First-principles data

SrNiSn2Si [I4mm] by PBEsol => ΔE_f -0.47 eV/atom
InGa5AlP7 [R3m] by PET-MAD-S 1.6 (machine-learned potential) => ΔE_f -0.51 eV/atom
PtAuIn [Imma] by rVV10 (remark: doubtful: it includes the strain energy of another functional's geometry) => ΔE_f -0.21 eV/atom
CaLa2Ga3 [P4/mmm] by HSE06 => ΔE_f -0.55 eV/atom
CrNi2 [P6_3/mmc] by RPA@r2SCAN (remark: doubtful: it includes the strain energy of another functional's geometry) => ΔE_f 0.12 eV/atom
BaGeSi [P-6m2] by SCAN => ΔE_f -0.41 eV/atom
ZrReSeTe3 [P3m1] by rev-vdW-DF2 (remark: doubtful: it includes the strain energy of another functional's geometry) => ΔE_f -0.35 eV/atom
ordered TiPtSn0.5Si0.5 [R3m] by PET-OMat-S (machine-learned potential) => ΔE_f -0.87 eV/atom
PtAlGe [F-43m] by PBEsol => ΔE_f -0.67 eV/atom
Mg3Zr2TiPd6 [Immm] by PET-MAD-S 1.6 (machine-learned potential) => ΔE_f -0.66 eV/atom
La3YAs4 [Cmmm] by HSE06 => ΔE_f -1.80 eV/atom
Ca2SnF8 [C2/m] by MS-B86bl => ΔE_f -3.13 eV/atom
TiZrCu [I4mm] by MACE-MPA-0 (machine-learned potential) => ΔE_f -0.11 eV/atom
TaSn3S5TeSe2 [Pm] by r2SCAN+rVV10 => ΔE_f -0.60 eV/atom
CuHg2GaTe4 [I-42m] by LDA => ΔE_f -0.19 eV/atom
HfTiNS [P-3m1] by PBEsol => ΔE_f -1.71 eV/atom